1. ZnSnO2 (P4mm, #99): PBE+D3(BJ) (remark: doubtful: the cell is unstable against strain in DFT) single-crystal elastic constant C11 90.59 GPa, single-crystal elastic constant C12 82.81 GPa, single-crystal elastic constant C13 9.36 GPa, single-crystal elastic constant C33 21.56 GPa, single-crystal elastic constant C44 -6.06 GPa
2. KLaHf2S6 (P4/mmm, #123): GGA-PBEsol (remark: doubtful: the cell is unstable against strain in DFT) single-crystal elastic constant C11 166.7 GPa, single-crystal elastic constant C12 30.11 GPa, single-crystal elastic constant C13 44.48 GPa, single-crystal elastic constant C33 184.4 GPa, single-crystal elastic constant C44 -64.00 GPa
3. bcc Ti: rev-vdW-DF2 (remark: doubtful: the cell is unstable against strain in DFT) single-crystal elastic constant C11 98.32 GPa, single-crystal elastic constant C12 117.4 GPa, single-crystal elastic constant C44 36.80 GPa
4. Pb2ZnTe3 (P-3m1, #164): SevenNet-0 (machine-learned potential) single-crystal elastic constant C11 44.84 GPa, single-crystal elastic constant C12 49.75 GPa, single-crystal elastic constant C13 34.64 GPa, single-crystal elastic constant C33 64.54 GPa, single-crystal elastic constant C44 12.55 GPa
5. Pb2HgSe3 (P-3m1): PET-OMat-S (machine-learned potential) single-crystal elastic constant C11 51.56 GPa, single-crystal elastic constant C12 37.14 GPa, single-crystal elastic constant C13 38.65 GPa, single-crystal elastic constant C33 59.94 GPa, single-crystal elastic constant C44 -9.37 GPa
6. Zr4Se3S (Pm-3m): PET-OMat-S (machine-learned potential) single-crystal elastic constant C11 252.7 GPa, single-crystal elastic constant C12 42.38 GPa, single-crystal elastic constant C44 -8.85 GPa
7. BiSbO4 (I41/a, #88): PET-OMAD-S (machine-learned potential) single-crystal elastic constant C11 189.6 GPa, single-crystal elastic constant C12 139.1 GPa, single-crystal elastic constant C13 78.31 GPa, single-crystal elastic constant C33 161.3 GPa, single-crystal elastic constant C44 22.61 GPa
8. fluorite-type IrO2: r²SCAN (remark: doubtful: the cell is unstable against strain in DFT) single-crystal elastic constant C11 518.4 GPa, single-crystal elastic constant C12 214.6 GPa, single-crystal elastic constant C44 -38.97 GPa